crystal & symmetry & case & functional & remark & result \\
\hline
InTaOBr2Cl2 & C2 & - & r2SCAN+rVV10 & - & electron affinity (EA) of a single layer 5.02 eV; vertical distance between the top and bottom atoms of a layer 3.68 Å; layer-to-layer distance in the crystal 5.99 Å; closest interlayer contact distance 3.70 Å \\
Rb3Mn2Cl7 & I4/mmm & (112) surface, ending in Rb over Cl and 2 Cl & r2SCAN+U+rVV10 & - & theoretical surface gap 4.01 eV \\
(111) EuSn3 surface & Pm-3m, #221 & outermost layer EuSn3, subsurface EuSn3 & r²SCAN & - & surface energy γ 0.51 J/m^2 \\
SrTiO3 & R-3c, #167 & Ti monovacancy & HSE06 & further charges may be stable; By its imaginary polar vibration the perfect crystal would distort at 0 K, and these numbers are for the undistorted form & (+2/0) transition level above the valence band 1.14 eV; (+2/0) transition level below the conduction band 2.27 eV; (0/-4) transition level above the valence band 1.19 eV; (0/-4) transition level below the conduction band 2.21 eV \\
(001) Ge5Si11 surface & Cm, #8 & outermost layer half a plane of Ge, subsurface Ge and Ge, from the bulk band edges & r²SCAN & - & IP 4.58 eV \\
(110) DyZn12 surface & I4/mmm, #139 & outermost layer half a plane of Zn, subsurface 2 Zn and 2 Zn & r²SCAN & - & workfunction 4.42 eV \\
(001) NaBr·2H2O surface & P2_1/c, #14 & outermost layer H, subsurface H, O, H (out of BrHO), H, BrO (out of BrHO) and Na, from the bulk band edges & HSE06 & - & IP 7.59 eV \\
Sr2AlGeP & P2_1/m, #11 & C incorporated on the P sublattice & r2SCAN+rVV10 with HSE06 band edges & - & ZPL of the conduction-band-to-defect transition (initial charge state 0) 0.40 eV; structural relaxation energy after a defect of charge 0 captures an electron 0.25 eV; ⟨ħω⟩ (e⁻ capture, initial q = 0) 24 meV; lower-bound Huang-Rhys factor for capture of an electron by the defect with charge 0 10.6; classical barrier for nonradiative electron capture in the 0 charge state 0.02 eV \\